Calculated properties

r²SCAN molecular dynamics gives the recoil ejection of Cl from the surface of initially bare cubic TaN(100), then modified (added Cl: 10.4 per nm²) (outermost Cl coordinated to 1 Ta of the surface, one run after a 5.141 eV kick straight out along the normal, lateral cell area 0.77 nm², 0 K) a maximum restoring force on the Cl atom of 2.22 eV/Å, a displacement of Cl along the outward surface normal at the maximum restoring force of 0.87 angstrom, an outgoing angle θ_out measured from the normal as the Cl gets clear of the surface of 38 degrees, a tangential kinetic energy of the chlorine atom as it breaks free of the surface of 0.43 eV, a lattice kinetic energy as the departing Cl atom clears the slab of 0.43 eV and a largest displacement of any substrate atom when the chlorine atom breaks free of the surface of 0.44 angstrom.

DFT (r2SCAN) predicts that an O vacancy near the interface of amorphous HfO2 on amorphous Al2O3 (0.9 Å into the amorphous Al2O3 from interface 1, at a site bonded to 2 Al + 1 Hf) (remark: one site in one model; a lower structure may be missing; the same calculation in HSE06 missed its lab check) has a +2/0 CTL referenced to the VBM of amorphous HfO2 of 2.88 eV.

rev-vdW-DF2 predicts that H absorbed interstitially just under the Si-terminated Mo3Si(110) surface (adsorbate density 10.3 H nm⁻² (7/cell), lowest-energy position of the weakest-bound atom for depths from 2.15 to 4.3 Å, remaining adsorbates on the surface) has a wavenumber ν̃ of the lowest of three localised hydrogen vibrations in a static lattice of 1207 cm^-1, an intermediate frequency among the three frozen-host vibrational modes of the hydrogen atom of 1302 cm^-1 and a highest of three vibrational eigenfrequencies with only the H atom free to move of 1807 cm^-1.

RPBE//rev-vdW-DF2 predicts that the reaction Ru(EtCp)(dmpd)* → Ru(EtCp)* + dmpd* on Ru(0001) precovered with 7.5 CO per nm² (1.59 nm² cell, dmpd: 2,4-dimethylpentadienyl) (remark: the barrier may be too high, as the path starts above the reactants' lowest state; any barrier to entering the layer is left out; DFT didn't follow the whole path) has a transition-state energy relative to the gas-phase reactant of 4.07 eV.

DFT (r2SCAN) predicts that palladium interstitial in amorphous Ta4N (initially placed in the largest voids and relaxed, averaged over sites) (remark: this method missed its lab check; a learned potential made the glass; single hops understate the barrier to diffusion) has a minimum single-hop barrier of 2.06 eV and an insertion energy at the transition state of the easiest hop, with respect to bulk Pd of 1.44 eV.

r²SCAN+rVV10 predicts that the band of the O-H stretch of OH bonded to Si (2 modes per cell) at the reacting site before the step O-H* + SiMe3(NC4H8) → O-SiMe2(NC4H8)* + CH4 on amorphous SiO2 with 4.1 OH/nm² (cell area 1.5 nm²) (remark: such values missed their lab check in r2SCAN+rVV10; one small patch, and a learned potential made the glass) has a lower end of the band's harmonic frequency range of 3844 cm^-1, a highest harmonic frequency in the band of 3851 cm^-1, a harmonic wavenumber ν̃ probed by a surface-normal electric field of 3850 cm^-1 and a harmonic IR band position for light polarized parallel to the surface of 3845 cm^-1.

DFT (r2SCAN) predicts that the recoil ejection of O from the surface of rearranged form of fluorinated wurtzite ZnO(10-10), with F (θ = 50° from the outward normal, φ random over open azimuths, O with 3 O-Zn surface bonds sitting 1.73 Å beneath the highest atom, 1.34 nm² cell, T = 0 K) (remark: not checked against measurements) has an unrelaxed binding energy of O (cost of removal as a neutral atom, all atoms fixed) of 6.69 eV.

r²SCAN+rVV10 gives a 2-atom Fe cluster on TiN(111), with a full layer of F in the places of the next N (lowest heaped or upright form) (remark: an idealized termination) a closest Fe···Fe contact within the cluster of 2.10 angstrom, a shortest distance to a surface F atom of 2.24 angstrom, a Σq_Bader over the cluster atoms of 0.61 e, a net spin magnetization of the cluster by Hirshfeld partitioning of 6.6 Bohr magnetons and a cluster adhesion energy referenced to the unrelaxed gas-phase cluster in its supported shape (positive means bound) of 0.63 eV.

hybrid DFT (HSE06) gives Y on La's site next to Y on La's site in hexagonal La2O3 (space group P-3m1) (charge -1, spin 1/2, about C1 symmetry, nucleus: Y with 7 O at 2.23 to 2.78 Å, part of the defect, 7.2 Å from the atom with the most spin) (remark: the defect's images may have set the spin's place) a spin-up minus spin-down electron count in the atom's Voronoi cell of 0.001 electrons and an integrated d spin density inside the atomic PAW sphere of 0.001 electrons.

r²SCAN+rVV10 predicts that SiMe3Cl adsorbed on AlN(10-10), with one OH on each top Al and one H on each top N (molecular adsorption, coverage 1.08 nm⁻²) (remark: the surface is metastable, as it has a lower form) has a minimum non-bonding separation of adsorbate Cl from surface H of 2.64 angstrom and a largest change in Si–Cl bond distance upon adsorption of 0.020 angstrom.

DFT (r2SCAN) gives Ru transport along the Σ5 (001) twist grain boundary in fcc Rh (remark: this method missed its lab check; may depend on the cell's width) a Ru interstitial(cy) migration barrier along [310] of 0.57 eV and a Ru interstitial(cy) migration barrier along [-130] of 0.57 eV.

DFT (r2SCAN) gives a Zn atom (bonded to 5 O; 3.28 Å from the defect) at an O vacancy holding two H (charge 0; as two H on metals; the missing O was bonded to 1 Ga and 3 Zn; nearest metals Ga at 1.6 Å, Zn at 2.1 Å, Zn at 2.2 Å, Zn at 2.7 Å and Zn at 3.4 Å) in amorphous In-Ga-Zn-O (In:Ga:Zn = 1:3:6) (remark: not checked against measurements; a learned potential made the glass; with the core hole its sign may differ) an initial-state Zn 1s binding energy relative to the average for zinc in the defect-free film of -0.07 eV and a Zn 1s binding energy shift without final-state effects, relative to the same atom in the absence of the defect of 0.02 eV.